Simulation summary

* SiO adsorbed on Si-terminated PtSi(011) (axes b < a < c): r2SCAN+rVV10//rev-vdW-DF2 (remark: the same calculation in rev-vdW-DF2 missed its lab check on binding energies) harmonic free energy of adsorption at 10 Pa (200 °C) -1.75 eV, harmonic free energy of adsorption at 10 Pa (300 °C) -1.50 eV, harmonic free energy of adsorption at 10 Pa (400 °C) -1.25 eV
* HiPr-amd adsorbed on Cu(111), HiPr-amd: N,N'-diisopropylacetamidine: r2SCAN+rVV10//rev-vdW-DF2 (remark: the same calculation in rev-vdW-DF2 missed its lab check on binding energies) harmonic free energy of adsorption at 10 Pa (200 °C) 0.07 eV, harmonic free energy of adsorption at 10 Pa (300 °C) 0.36 eV, harmonic free energy of adsorption at 10 Pa (400 °C) 0.65 eV
* Ir(MeCp)(chd) adsorbed on Ir(211), chd: 1,3-cyclohexadiene: RPBE//rev-vdW-DF2 (remark: the same calculation in rev-vdW-DF2 missed its lab check on binding energies; some starts fell apart, so it may be short-lived) harmonic free energy of adsorption at 10 Pa (200 °C) -0.49 eV, harmonic free energy of adsorption at 10 Pa (300 °C) -0.17 eV, harmonic free energy of adsorption at 10 Pa (400 °C) 0.15 eV
* AlH2F on W(110): rev-vdW-DF2 (remark: this method missed its lab check on binding energies; some starts fell apart, so it may be short-lived) harmonic free energy of adsorption at 10 Pa (200 °C) -2.05 eV, harmonic free energy of adsorption at 10 Pa (300 °C) -1.80 eV, harmonic free energy of adsorption at 10 Pa (400 °C) -1.56 eV
* SiH4 adsorbed on Si-terminated MnP-type RhSi(011) (axes b < a < c): optB88-vdW//rev-vdW-DF2 (remark: the same calculation in rev-vdW-DF2 missed its lab check on binding energies) harmonic free energy of adsorption at 10 Pa (200 °C) 0.70 eV, harmonic free energy of adsorption at 10 Pa (300 °C) 0.92 eV, harmonic free energy of adsorption at 10 Pa (400 °C) 1.13 eV
* adsorbed SiH2I2 on Si-terminated tetragonal MoSi2(112): rev-vdW-DF2 (remark: this method missed its lab check on binding energies) harmonic free energy of adsorption at 10 Pa (200 °C) 0.65 eV, harmonic free energy of adsorption at 10 Pa (300 °C) 0.91 eV, harmonic free energy of adsorption at 10 Pa (400 °C) 1.16 eV
* CH3C(O)CHCCH2/ScSi(010) (Sc/Si-terminated, axis convention c < a < b): rev-vdW-DF2 (remark: this method missed its lab check on binding energies; the program warned about an electronic state) harmonic free energy of adsorption at 10 Pa (200 °C) -2.23 eV, harmonic free energy of adsorption at 10 Pa (300 °C) -1.93 eV, harmonic free energy of adsorption at 10 Pa (400 °C) -1.63 eV
* chd adsorbed on Mo(321), chd: 1,3-cyclohexadiene: r2SCAN+rVV10//rev-vdW-DF2 (remark: the same calculation in rev-vdW-DF2 missed its lab check on binding energies) harmonic free energy of adsorption at 10 Pa (200 °C) -2.04 eV, harmonic free energy of adsorption at 10 Pa (300 °C) -1.77 eV, harmonic free energy of adsorption at 10 Pa (400 °C) -1.50 eV
* cyclo[C(CH2CH3)CH2CH2CH2CH] adsorbed on Ni/Si-terminated NiSi(010) (axes b < a < c): optB88-vdW//rev-vdW-DF2 (remark: the same calculation in rev-vdW-DF2 missed its lab check on binding energies) harmonic free energy of adsorption at 10 Pa (200 °C) -0.50 eV, harmonic free energy of adsorption at 10 Pa (300 °C) -0.21 eV, harmonic free energy of adsorption at 10 Pa (400 °C) 0.08 eV
* IrAl(110) slab with Al/Ir termination carrying adsorbed Al(acac)I2, acac: acetylacetonate: optB88-vdW//rev-vdW-DF2 (remark: the same calculation in rev-vdW-DF2 missed its lab check on binding energies; some starts fell apart, so it may be short-lived) harmonic free energy of adsorption at 10 Pa (200 °C) -0.69 eV, harmonic free energy of adsorption at 10 Pa (300 °C) -0.34 eV, harmonic free energy of adsorption at 10 Pa (400 °C) -0.01 eV
* Ru(CH2CHCHCH2)(PhEt) adsorbed on Ru(10-15), PhEt: ethylbenzene: optB88-vdW//rev-vdW-DF2 (remark: the same calculation in rev-vdW-DF2 missed its lab check on binding energies) harmonic free energy of adsorption at 10 Pa (200 °C) -3.21 eV, harmonic free energy of adsorption at 10 Pa (300 °C) -2.94 eV, harmonic free energy of adsorption at 10 Pa (400 °C) -2.67 eV
* CH3Cl* on the Ni-terminated δ-Ni2Si(100) surface (axes b < a < c): r2SCAN+rVV10//rev-vdW-DF2 (remark: the same calculation in rev-vdW-DF2 missed its lab check on binding energies) harmonic free energy of adsorption at 10 Pa (200 °C) 0.20 eV, harmonic free energy of adsorption at 10 Pa (300 °C) 0.41 eV, harmonic free energy of adsorption at 10 Pa (400 °C) 0.62 eV